DFT results

Compound & Symmetry & System & Functional & Workfunction [eV] \\
\hline
Mg$_{2}$ZnIn & P4/mmm, no. 123 & (001) facet, In-terminated, with Mg beneath & r²SCAN & 4.2 \\
Y$_{4}$IrTe$_{2}$Se & P2/m, no. 10 & (001) facet, terminated by half a plane of Te, with 2 Y beneath & r2SCAN+rVV10 & 4.6 \\
CoGa$_{5}$ & I4/mcm, no. 140 & (110) facet, terminated by 2 Ga, with Ga beneath & r²SCAN & 4.6 \\
Mg$_{5}$In$_{2}$ & Ibam, no. 72 & (110) facet, Mg-terminated, with In beneath & r²SCAN & 3.9 \\
BaCaZn$_{2}$Ge$_{2}$ & P-3m1, no. 164 & (10-11) facet, Zn-terminated, with Ge beneath & r²SCAN & 3.6 \\
Fe$_{2}$Rh$_{4}$ZnGa & P4/mmm, no. 123 & (100) facet, FeRh$_{2}$Zn-terminated, with FeRh$_{2}$Ga beneath & r²SCAN & 4.6 \\
HoRh2Ge2 & I4/mmm & (101) surface, ending in Rh over Ge & r²SCAN & 4.8 \\
Heusler Cu$_{2}$ZrAl & - & (111) facet, Zr-terminated, with Cu beneath & r²SCAN & 3.0 \\
MgIn$_{3}$ & Pm-3m, no. 221 & (100) facet, MgIn-terminated, with 2 In beneath & r²SCAN & 4.0 \\
kappa-phase Zr$_{9}$Mo$_{4}$O$_{3}$ & - & (10-10) facet, terminated by 2 Zr, with 2 Zr and 4 O beneath & r²SCAN & 3.5 \\
MnNb$_{3}$Se$_{6}$ & P6$_{3}$22, no. 182 & (10-10) facet, terminated by half a plane of Nb$_{2}$Se$_{4}$, with MnNb$_{2}$Se$_{4}$ beneath & r²SCAN & 4.6 \\
HfCoSi & Pnma, no. 62 & (100) facet, Co-terminated, with Si beneath & r²SCAN & 4.9 \\
VPt$_{3}$ & Pm-3m, no. 221 & (110) facet, terminated by half a plane of VPt, with 2 Pt beneath & r²SCAN & 4.8 \\
Y$_{2}$PdAu & P2$_{1}$/m, no. 11 & (001) facet, Y-terminated, with Au beneath & r²SCAN & 2.6 \\
VMoAs$_{2}$ & Pmc2$_{1}$, no. 26 & (001) facet, As-terminated, with V beneath & r²SCAN & 5.2 \\
Ti$_{6}$Ga$_{2}$C & Fm-3m, no. 225 & (111) facet, Ti$_{3}$Ga-terminated, with C beneath & r²SCAN & 4.1 \\